Calculations on Li<sub>2</sub>HoYMg<sub>2</sub>W<sub>2</sub>N<sub>8</sub> (P1) with r2SCAN yield a formation energy from the elements of -1.2 eV/atom.
Calculations on Sm<sub>5</sub>Mg<sub>14</sub>Bi<sub>5</sub> (P4/mmm) with r2SCAN yield a formation energy from the elements of -0.4 eV/atom.
With r2SCAN0, we obtain for GaSO3Cl2F (P-1) a formation energy from the elements of -1.6 eV/atom.
With r2SCAN, we obtain for Cu8GeTeS5 (Pmn21) a formation energy from the elements of -0.2 eV/atom.
With r2SCAN, we obtain for TaNb<sub>5</sub>InSb (Pmm2) a formation energy from the elements of -0.2 eV/atom.
With r2SCAN+rVV10, we obtain for Hg<sub>9</sub>Po<sub>4</sub>Se<sub>5</sub> (I-4m2) a formation energy from the elements of -0.1 eV/atom.
With PBE0, we obtain for Mg<sub>2</sub>TaN<sub>3</sub> (Cmc2<sub>1</sub>) a formation energy from the elements of -1.1 eV/atom.
Calculations on La<sub>5</sub>CuCd<sub>2</sub> (I4/mcm) with PBEsol yield a formation energy from the elements of -0.1 eV/atom.
With r2SCAN+U, we obtain for Ra2SrMoO6 (I4/m) a formation energy from the elements of -2.8 eV/atom.
Calculations on TlIr<sub>3</sub>Sb<sub>2</sub>Te<sub>6</sub> (C2/m) with r2SCAN yield a formation energy from the elements of -0.3 eV/atom.
With r2SCAN, we obtain for MgTaNb<sub>2</sub>O<sub>3</sub> (P4/mmm) a formation energy from the elements of -1.6 eV/atom.
With r2SCAN+D4, we obtain for Ta2Nb2C3S2 (R-3m) a formation energy from the elements of -0.9 eV/atom.
With r2SCAN, we obtain for RbBiMo2O8 (P-3m1) a formation energy from the elements of -2.0 eV/atom.
With r2SCAN, we obtain for Cr4C3N (Pmm2) a formation energy from the elements of -0.1 eV/atom.
Calculations on K<sub>3</sub>(O<sub>2</sub>)I (P4/mmm) with HSEsol yield a formation energy from the elements of -1.3 eV/atom.
With r2SCAN+U, we obtain for Pr<sub>2</sub>Cu<sub>2</sub>O<sub>5</sub> (Pbam) a formation energy from the elements of -2.4 eV/atom.